First-principles data

Within DFT-r2SCAN, amorphous As17Se78S5 (remark: a learned potential made the glass) is found to have a total dielectric constant (electronic + ionic) of 8.94.

melt-quenched amorphous gallium-germanium-tellurium (8 at.% Ga, 34 at.% Ge and 58 at.% Te) was studied in DFT-HSE06 (remark: a learned potential made the glass), where its theoretical electronic band gap ignoring tail states equals 1.29 eV.

melt-quenched amorphous Sn21.8Si7.7Mg5.6O64.8 was studied in r2SCAN+rVV10 (remark: a learned potential made the glass), where its density equals 5.262 g/cm3, its elastic modulus equals 107 GPa, its average cation CN equals 5.30, its avg. bond length equals 1.988 angstrom and its E_form equals -2.14 eV per atom.

melt-quenched amorphous Hf21.5Si13.3Al4.3O30.4N30.4 was studied in DFT-r2SCAN (remark: a learned potential made the glass), where its total dielectric constant (electronic + ionic) equals 15.1.

Within DFT-r2SCAN, melt-quenched amorphous Si19.8La11.7Zr7.4O39.8N21.4 (remark: a learned potential made the glass) is found to have a total dielectric constant (electronic + ionic) of 15.4.

melt-quenched amorphous SiBN:H (14 at.% Si, 64 at.% B, 7 at.% N and 15 at.% H, ρ = 2.358 g/cm³) was studied in DFT-r2SCAN (remark: a learned potential made the glass), where its total dielectric constant (electronic + ionic) equals 16.4.

Within r2SCAN with HSE06's shift, melt-quenched amorphous germanium-tellurium-sulfur (30 at.% Ge, 15 at.% Te and 55 at.% S) (remark: a learned potential made the glass) is found to have a refractive index (1550 nm) of 2.312.

melt-quenched amorphous Zn39.1Mg5.4Ga4.4O51.1 was studied in r2SCAN+rVV10 (remark: a learned potential made the glass), where its density equals 5.181 g/cm3, its elastic modulus equals 93.6 GPa, its average cation CN equals 4.16, its avg. bond length equals 1.975 angstrom and its E_form equals -1.72 eV per atom.

Within r2SCAN+D3, melt-quenched amorphous germanium-arsenic-antimony-tellurium-selenium (18 at.% Ge, 13 at.% As, 23 at.% Sb, 37.7 at.% Te and 8.3 at.% Se) (remark: a learned potential made the glass) is found to have an E_form of 0.0143 eV per atom.

Within r2SCAN+rVV10, melt-quenched amorphous Sn23.3Hf10O66.7 (remark: a learned potential made the glass) is found to have a density of 7.369 g/cm3, an elastic modulus of 127 GPa, an average cation CN of 6.11, an avg. bond length of 2.082 angstrom and an E_form of -2.31 eV per atom.

Within r2SCAN with HSE06's shift, amorphous Al77Si23 oxide (remark: a learned potential made the glass) is found to have a theoretical Tauc gap of 5.90 eV and a refractive index (633 nm) of 1.630.

melt-quenched amorphous germanium-antimony-selenium-sulfur (12 at.% Ge, 27 at.% Sb, 12 at.% Se and 49 at.% S) was studied in DFT-r2SCAN (remark: a learned potential made the glass), where its total dielectric constant (electronic + ionic) equals 14.0.

Within DFT-r2SCAN, melt-quenched amorphous Si10.4Al1.7Te21.5O66.4 (remark: a learned potential made the glass) is found to have a total dielectric constant (electronic + ionic) of 15.6.

Within DFT-r2SCAN, melt-quenched amorphous Al30.4Hf5.4La3.1O61.1 (remark: a learned potential made the glass) is found to have a total dielectric constant (electronic + ionic) of 11.2.

melt-quenched amorphous Si25.6Mg7Ta4.4O50.4N12.6 was studied in DFT-HSE06 (remark: a learned potential made the glass), where its theoretical band gap (tail states included) equals 4.26 eV.

amorphous Si₀.₇₃Ba₀.₂₇O₁.₀₁₄N₀.₄₇₇ was studied in r2SCAN with HSE06's shift (remark: a learned potential made the glass), where its theoretical Tauc gap equals 5.13 eV and its refractive index (633 nm) equals 1.741.

melt-quenched amorphous Ga25.2In11.4Sn2.8O60.6 was studied in DFT-r2SCAN (remark: a learned potential made the glass), where its total dielectric constant (electronic + ionic) equals 12.5.

melt-quenched amorphous Si30.5La3.4O66.1 was studied in DFT-r2SCAN (remark: a learned potential made the glass), where its E_form equals -2.982 eV per atom.

Within DFT-HSE06, amorphous Ge22Si11Se67 (remark: a learned potential made the glass) is found to have a theoretical electronic band gap ignoring tail states of 2.39 eV.

amorphous Si54B35P11 oxide was studied in r2SCAN+rVV10 (remark: a learned potential made the glass), where its density equals 2.129 g/cm3, its elastic modulus equals 45.2 GPa, its average cation CN equals 3.67, its avg. bond length equals 1.537 angstrom and its E_form equals -2.74 eV per atom.

melt-quenched amorphous germanium-selenium (19 at.% Ge and 81 at.% Se) was studied in DFT-r2SCAN (remark: a learned potential made the glass), where its total dielectric constant (electronic + ionic) equals 7.71.

melt-quenched amorphous Zn21.5Sn10.5In10.1O57.8 was studied in DFT-r2SCAN (remark: a learned potential made the glass), where its total dielectric constant (electronic + ionic) equals 13.6.

Within DFT-r2SCAN, melt-quenched amorphous Sn23.4Si7.6Mg3.4O65.5 (remark: a learned potential made the glass) is found to have a total dielectric constant (electronic + ionic) of 11.4.

melt-quenched amorphous Hf20.3Al18O49.3N12.3 was studied in DFT-r2SCAN (remark: a learned potential made the glass), where its total dielectric constant (electronic + ionic) equals 16.0.

Within DFT-r2SCAN, melt-quenched amorphous silicon-arsenic-tellurium-sulfur (26 at.% Si, 14 at.% As, 48 at.% Te and 12 at.% S) (remark: a learned potential made the glass) is found to have a total dielectric constant (electronic + ionic) of 10.3.

melt-quenched amorphous Si20.8Al10.4Y4.7O64.2 was studied in DFT-r2SCAN (remark: a learned potential made the glass), where its total dielectric constant (electronic + ionic) equals 6.11.

melt-quenched amorphous Al26.3Hf15.4O34.4N23.9 was studied in r2SCAN with HSE06's shift (remark: a learned potential made the glass), where its theoretical Tauc gap equals 3.94 eV and its refractive index (633 nm) equals 2.079.

Within r2SCAN+rVV10, melt-quenched amorphous Hf20.6Ba19O60.3 (remark: a learned potential made the glass) is found to have a density of 7.016 g/cm3, an elastic modulus of 67.0 GPa, an average cation CN of 6.22, an avg. bond length of 2.433 angstrom and an E_form of -3.48 eV per atom.

melt-quenched amorphous gallium-germanium-arsenic-sulfur (6 at.% Ga, 37 at.% Ge, 26 at.% As and 31 at.% S) was studied in r2SCAN with HSE06's shift (remark: a learned potential made the glass), where its refractive index (1550 nm) equals 3.794.

melt-quenched amorphous Al18.4La10.3Nb8.1O63.2 was studied in r2SCAN+rVV10 (remark: a learned potential made the glass), where its density equals 4.621 g/cm3, its elastic modulus equals 96.0 GPa, its average cation CN equals 5.50, its avg. bond length equals 2.103 angstrom and its E_form equals -3.30 eV per atom.

Within a learned potential, melt-quenched amorphous arsenic-antimony-sulfur (33 at.% As, 21 at.% Sb and 46 at.% S) is found to have a density of 3.831 g/cm3, an atom density of 35.47 atoms/nm³ and a mean coordination number ⟨r⟩ of 2.567.

Within r2SCAN+rVV10, melt-quenched amorphous La21.2Al12.3Hf8.9O36.9N20.7 (remark: a learned potential made the glass) is found to have a density of 6.291 g/cm3, an elastic modulus of 100 GPa, an average cation CN of 5.47, an avg. bond length of 2.275 angstrom and an E_form of -2.81 eV per atom.